DFT-LDA run on Ge1 S2 Sn1, 2D form, on the lattice of SnGeSe2 finished: electron affinity χ = 4.01 eV
PBE0@PBE run on As1 Br1 Zr1, 2D form, +1.2% uniaxial strain in its plane, at right angles to a shortest lattice vector (remark: doubtful) finished: electron affinity χ = 2.78 eV
GGA-PBEsol run on In6 S1 Se5, 2D form, -1.2% biaxial strain in its plane finished: electron affinity χ = 4.26 eV
r²SCAN run on S1 Se3 W2, 2D form, +3% uniaxial strain in its plane, at right angles to a shortest lattice vector, other dimensions held (remark: doubtful) finished: electron affinity χ = 3.86 eV
r²SCAN run on Se1 Te1 Ti1, 2D form (remark: doubtful) finished: electron affinity χ = 5.21 eV
r²SCAN run on Bi2 Ge1 Te4, 2D form, -0.5% biaxial strain in its plane (remark: doubtful) finished: electron affinity χ = 3.92 eV
r²SCAN run on S3 Se1 Zr2, 2D form finished: electron affinity χ = 5.30 eV
r²SCAN run on Hf1 S1 Se1, 2D form, +0.8% uniaxial strain along a shortest lattice vector (remark: doubtful) finished: electron affinity χ = 4.91 eV
GGA-PBEsol run on Ge1 Se1, 2D form finished: electron affinity χ = 3.42 eV
HSE06@PBE run on Ca1 I2, 2D form finished: electron affinity χ = 2.20 eV
GGA-PBEsol run on As, 2D form finished: electron affinity χ = 3.59 eV
HSE03 run on Bi2 S1 Se1 Te1, 2D form, -0.75% biaxial strain in its plane (remark: doubtful) finished: electron affinity χ = 4.45 eV
HSE06@PBE run on Br1 Mo1 Te4, 2D form, +2% uniaxial strain in its plane, at right angles to a shortest lattice vector, other dimensions held finished: electron affinity χ = 3.75 eV
vdW-DF2 run on Cd1 Cl2, 2D form, -1% biaxial strain in its plane finished: electron affinity χ = 4.80 eV
GGA-PBE run on Bi2Sb2S3Te2Se, sheet (remark: doubtful) finished: electron affinity χ = 4.29 eV
GGA-PBEsol run on SnSb2Te4, sheet, +3% biaxial strain in its plane finished: electron affinity χ = 4.74 eV